First-principles data

Ga2AlN3 [P-3m1], at 8 GPa by MACE-MPA-0 (machine-learned potential) => volume 9.0 Å³/atom
Ti7V [P-6m2] by DFT (PBEsol) => volume 16.3 Å³/atom
Cu2CoSiS4 [I-42m], biaxially strained by +1.6% in the (001) plane, cell otherwise fixed by DFT (PBEsol) (remark: doubtful) => mean in-plane stress, positive in tension 3.027 GPa
manganese(II) pyrophosphate (Mn2P2O7) [P21/c], biaxially strained by +1.6% in the (001) plane, cell otherwise fixed by RPBE (remark: not the ground state) => hole mass (harmonic mean over directions) 1.562 m_e, largest spin moment on one atom 4.596 μB
Rb2NiC2O6 [Fdd2] by r2SCAN meta-GGA => magnetic moment 0.00 μB/atom
rock salt silicon carbide [Fm-3m] by PBE+D4 => formation energy 0.40 eV/atom [experimental value: SiC (3C, F-43m): formation enthalpy = -62.7 kJ/mol (298 K)]
NaNbSe2 [P63/mmc] by DFT-LDA => theoretical smallest direct gap 1.172 eV
Al3Ni [Pm-3m] by SevenNet-0 (machine-learned potential) => volume 14.2 Å³/atom
NbCoCu [Imma] by r2SCAN+rVV10 => magnetic moment 0.74 μB/atom
GeSSe, atomically thin sheet by DFT (PBEsol) (remark: doubtful) => work function 5.87 eV
Bi2FeAlO6 [C2/m] by DFT (PBEsol) (remark: doubtful) => largest spin moment on one atom 2.233 μB
Mg2Zn3O5 [R3m], external pressure of 2 GPa by DFT (PBE) => volume 12.1 Å³/atom